Calculated properties

* hexagonal Co3Ni2Ag (space group P-6m2), (11-20) surface, slab thickness = 3.8 Å: GGA-PBEsol nearest-neighbor distance averaged over all atoms 2.349 Å, z_max − z_min of the slab's atomic positions 3.030 Å, minimum distance between any two atoms 2.220 Å